DFT results

MACE-MPA-0 (machine-learned potential) predicts that B2 RhMn has a Voigt–Reuss–Hill shear modulus of 77.64 GPa, a VRH-averaged elastic modulus E of 205.3 GPa, a C11 of 258.4 GPa, a C12 of 158.9 GPa and a C44 of 104.7 GPa.